Calculations on ordered Cs0.6Li0.4Cl [Imm2] with r2SCANh+SOC yield a computed VBM–CBM gap of 6.62 eV.
With r²SCAN, we obtain for NaCaAt3 [P6_3/mmc] a ρ of 4.734 g cm⁻³, a mean nearest-neighbor separation of 3.415 Å, a cell length a of 8.536 Å, a cell length c of 7.705 Å and an average distance from the Na site to its 12 nearest neighbors of 4.396 Å.
With PET-OMat-S (machine-learned potential), we obtain for ordered AgInSe1.5S0.5 [Pm] a softest optical mode frequency at q = 0 (negative if unstable) of 20.95 1/cm.
Calculations on Li4Ba2Ca2Sb3As [Cm] with MACE-MPA-0 (machine-learned potential) yield an E_f of -0.96 eV atom⁻¹.
Calculations on In4AlGaAs4Sb2 [P1] with r2SCAN+SOC (remark: doubtful: it includes the strain energy of another functional's geometry) yield an E_f of -0.35 eV atom⁻¹.
Calculations on Zr3Cu [P4/mmm] with r2SCAN-L yield an E_f of -0.08 eV atom⁻¹.
With PBEsol, we obtain for Ti2CP [P6_3/mmc] a mean atomic volume of 12.2 Å³/atom.
With r²SCAN, we obtain for TiPtPd2 [P4/mmm] (same cell size and shape as HfPtPd2) a (ρλ)_ab of 34.74 10⁻¹⁶ Ω m² and a c-axis resistivity–mean free path product of 43.44 10⁻¹⁶ Ω m².
With r²SCAN, we obtain for ordered Mg0.75Hg0.25S [P-43m] (uniaxial strain ∥ [001]: -1.5%) a strain energy of 0.497 meV atom⁻¹ and an axial stress under uniaxial loading (tensile positive) of -0.431 GPa.
Calculations on Sc6O [P-31m] (P = 1.5 GPa) with r²SCAN yield a volumetric change of -2.014 %.
Calculations on ordered ZnGeP1.5Sb0.5 [C2] (uniaxial strain ∥ [010]: -2.4%) with DD-r2SCANH yield a computed direct band gap of 1.345 eV.
Calculations on Th3Se3H3IBr2 [Cm] with HSE06+D3(BJ) yield a computed direct band gap of 3.808 eV.
With r²SCAN, we obtain for Cs2Mg2Si2O7 [P-31m] (remark: without LO-TO splitting) a top zone-centre optical mode of 862 1/cm.
With BEEF-vdW, we obtain for CaSn3Se4 [Pm-3m] (remark: doubtful) a formation energy referenced to the Fm-3m phases of SnSe and CaSe of 8.967 meV atom⁻¹.
With LDA, we obtain for K2Mg2Si2O7 [P-31m] (remark: without LO-TO splitting) a top zone-centre optical mode of 954 1/cm.
Calculations on BN [Fmm2] (shear strain of +5.4% between the [001] and [010] directions) with r2SCAN+rVV10 yield a mean nearest-neighbor separation of 1.443 Å, a shortest center-to-vertex distance in the B coordination polyhedron of 1.443 Å and a d_max from B to its first coordination shell of 1.444 Å.